DFT-PBE gives SiGe7 in Cm, No. 8 (+2% biaxial strain in the (010) plane) a density of states within about 0.2 eV of the Fermi level of 0.036 states/eV per atom, an energy relative to the unstrained cell of 8.513 meV/atom and a mean in-plane stress, positive in tension of 2.829 GPa.
DFT-PBEsol predicts that Al2TeS in Fmmm, No. 69 (on the lattice of Ga2TeS) has a density of states within about 0.2 eV of the Fermi level of 0.119 states/eV per atom.